Calculated properties

tetragonal TiSe₂ [P4₂/nmc, tetragonal] / PBEsol (remark: doubtful) / density of states within about 0.2 eV of the Fermi level: 0.276 states/eV per atom
hexagonal Al₃Zr₃C₅ [P6₃/mmc, hexagonal] / PET-OMat-S (machine-learned potential) / volume: 12.3 Å³/atom
1T-SnSSe, (0001)-plane biaxial strain: +1%, cell clamped out of plane / LDA / hole mass (harmonic mean over directions): 0.597 m_e
Sc2InAlN4 [R-3m], -1% uniaxial strain along [0001] / SCAN / calculated band gap: 1.79 eV
hexagonal MoSeTe [P6₃mc, hexagonal], -0.5% biaxial strain parallel to (0001) / GW (G0W0 from PBE) / calculated smallest direct gap: 1.614 eV
YAgGe [P-62m], -2% uniaxial strain along [11-20] / PBE (remark: doubtful: the k-mesh, or the interpolation on it, may be too coarse) / density of states within about 0.2 eV of the Fermi level: 0.137 states/eV per atom
trigonal Al₂W₃Hf₃C₄ [P-3m1, trigonal] / PBE / density: 12.09 g/cm³ / mean distance to the nearest neighbour: 2.295 Å / lattice constant a: 3.133 Å / lattice constant c: 19.21 Å / mean distance from the Hf site to its first shell of neighbours: 2.251 Å
tetragonal TiZrBa₂O₆ [P4mm, tetragonal] / MACE-MPA-0 (machine-learned potential) / energy relative to the P4/mmm structure: 4.04 meV/atom
CdZnSSe [Pmm2] / PBEsol / energy of formation: -0.66 eV/atom
TiNiGe2 [Pmn21], -2.25% uniaxial strain along [100] / PBEsol / volume: 14.3 Å³/atom
orthorhombic ZnCoSiO₄ [Imma, orthorhombic], +2% biaxial strain parallel to (100) / PET-OMat-S (machine-learned potential) / energy relative to the unstrained cell: 8.174 meV/atom / mean in-plane stress, positive in tension: 6.216 GPa
hexagonal Al₂ScN₃ [P6₃mc, hexagonal], using the GaAl₂N₃ cell parameters / r2SCAN / mean electron mass: 0.87 m_e
3R-MoS₂ / GW (G0W0 from PBEsol) / calculated smallest direct gap: 2.299 eV
ScAlO3 [C2/m] / WC (remark: doubtful) / hole mass (harmonic mean over directions): 2.158 m_e
FeCoPdCu [Pmmm], +3% biaxial strain in the (001) plane, other dimensions held / PBE / net moment: 1.26 μB/atom
cubic Rh₂CoO₄ [Fd-3m, cubic], -1% biaxial strain parallel to (001) / PBEsol / volume: 10.6 Å³/atom
cubic TiZrSr₂O₆ [Fm-3m, cubic], -3% strain along the [001] axis, no transverse cell relaxation / PBE / energy relative to the unstrained cell: 13.45 meV/atom / uniaxial stress, positive in tension: -11.05 GPa
trigonal ZnCdSe₂ [P3m1, trigonal] / PBEsol / volume: 25.1 Å³/atom
HfCd2 [P63/mmc], +2% biaxial strain in the (0001) plane / LAK / density of states within about 0.4 eV of the Fermi level: 0.869 states/eV per atom
hexagonal SiGe [P-6m2, hexagonal], -0.8% biaxial strain parallel to (0001) / r2SCAN / lattice constant a: 3.876 Å / lattice constant c: 6.469 Å / density: 3.975 g/cm³ / mean distance to the nearest neighbour: 2.374 Å / shortest distance from Ge to its first shell of neighbours: 2.383 Å / longest distance from Ge to its first shell of neighbours: 2.462 Å
GaAlAsSb [R3m] / PBE / calculated band gap: 0.25 eV
trigonal GaScN₂ [P3m1, trigonal], -2% biaxial strain parallel to (11-20) / PBE / volume: 13.0 Å³/atom
rhombohedral TaLi₂PO₆ [R-3, rhombohedral] / MACE-MPA-0+D3(BJ) (machine-learned potential) / elastic constant C44: 149.3 GPa
In5AgTe3 [P-62m] / PBEsol / volume: 27.4 Å³/atom